BiAcK2S4 in P2/m / DFT-HSE06 / mean distance from the S site to its 6 nearest neighbours 3.092 Å
Pb3Sn2HgS6 in C2/m / DFT-PBEsol / mean distance from the S site to its 6 nearest neighbours 2.896 Å
BaSrPb2S4 in P2/m / DFT-r2SCAN / mean distance from the S site to its 6 nearest neighbours 3.058 Å
TiScNa2S4 in P2/m / DFT-r2SCAN / mean distance from the S site to its 6 nearest neighbours 2.690 Å
Na4Y2ScInS8 in C2/m / DFT-r2SCAN / mean distance from the S site to its 6 nearest neighbours 2.789 Å
ordered Cd0.75Zn0.25S in C2/m / DFT-r2SCAN / mean distance from the S site to its 6 nearest neighbours 2.685 Å
ordered Sr2CaSn0.5Ge0.5S4 in C2/m / DFT-r2SCAN / mean distance from the S site to its 6 nearest neighbours 2.938 Å